DFT results

amorphous Si3N4 with 4.3 NH2 and 4.3 NH per nm², bis(1-dimethylamino-2-propoxo)nickel adsorbed, 2.33 nm² cell
functional: transition-state theory on HSE06-D3(BJ)//r²SCAN+rVV10
remark: not checked against measurements; a lower, reacted state exists; one patch of a glass that a learned potential made; the slab has a lower form
Arrhenius activation energy of molecular desorption (250 °C): 1.19 eV
log10 of the rate constant of molecular desorption in s⁻¹ (150 °C): 4.5
log10 of the rate constant of molecular desorption in s⁻¹ (250 °C): 7.3
log10 of the rate constant of molecular desorption in s⁻¹ (350 °C): 9.1
log10 of the rate constant of molecular desorption in s⁻¹ (450 °C): 10.4

wurtzite CoO(0001) with 5.7 bridging OH per nm² (a model of cobalt's native oxide), HfCl4 adsorbed on a full inhibitor layer of butylphosphonic acid (bound by BuPO3H2 → PC4H10O3* + H*; 2.8 per nm²), less one molecule per cell,, 1.40 nm² cell
functional: transition-state theory on r²SCAN+rVV10
remark: not checked against measurements; with estimated vibrations
Arrhenius activation energy of molecular desorption (250 °C): 3.03 eV
log10 of the prefactor of molecular desorption in s⁻¹ (250 °C): 17.9
log10 of the rate constant of molecular desorption in s⁻¹ (150 °C): -18.2
log10 of the rate constant of molecular desorption in s⁻¹ (250 °C): -11.3
log10 of the rate constant of molecular desorption in s⁻¹ (350 °C): -6.6

OH-terminated a-WO3 (4.1 OH/nm²) as a model for tungsten native oxide, tricarbonyl(1,3-cyclohexadiene)ruthenium adsorbed, 1.46 nm² periodic slab model
functional: transition-state theory on HSE06-D3(BJ)//r²SCAN+rVV10
remark: not checked against measurements; one patch of a glass that a learned potential made
Arrhenius activation energy of molecular desorption (250 °C): 0.83 eV
log10 of the rate constant of molecular desorption in s⁻¹ (150 °C): 7.9
log10 of the rate constant of molecular desorption in s⁻¹ (250 °C): 9.8
log10 of the rate constant of molecular desorption in s⁻¹ (350 °C): 11.1
log10 of the rate constant of molecular desorption in s⁻¹ (450 °C): 12.0

bare Rh(111), MoO2Cl2 adsorbed, 0.99 nm² cell
functional: transition-state theory on optB88-vdW//r²SCAN+rVV10
remark: not checked against measurements; its electronic state is in doubt; r2SCAN+rVV10's magnetism here may be an artefact
Arrhenius activation energy of molecular desorption (250 °C): 1.70 eV
log10 of the rate constant of molecular desorption in s⁻¹ (150 °C): -3.0
log10 of the rate constant of molecular desorption in s⁻¹ (250 °C): 0.9
log10 of the rate constant of molecular desorption in s⁻¹ (350 °C): 3.5
log10 of the rate constant of molecular desorption in s⁻¹ (450 °C): 5.4